Crystal	Symmetry	Case	Method	Computed energy of the lowest unoccupied state relative to the highest occupied state [eV]
trigonal BaIrAlO<sub>6</sub>	No. 149	neutral Ar<sub>i</sub>, calculated in a cell of 54 atoms	DFT-PBEsol	0.000